{"formula": "atomic Cl adsorbed on fluorinated α-Al2O3(0001), with 5.1 terminal F and 5.1 bridging F per nm²", "case": "coverage 0.73 per nm²", "xc": "r2SCAN+rVV10", "remark": "not checked against measurements", "E_slab+ads − E_slab − E_ads,free [eV]": -0.59, "adsorption energy with respect to 1/2 Cl2(g) [eV]": 0.72}
{"formula": "CF3 on am-SiO2 with a surface OH concentration of 4.1×10¹⁴ cm⁻²", "case": "coverage 0.69 per nm², intact", "xc": "rev-vdW-DF2//r2SCAN+rVV10", "remark": "the same calculation in r2SCAN+rVV10 missed its lab check; one small patch, and a learned potential made the glass; the surface is metastable, as it has a lower form; at best metastable, as a reacted form is lower in r2SCAN+rVV10", "E_slab+ads − E_slab − E_ads,free [eV]": -0.29}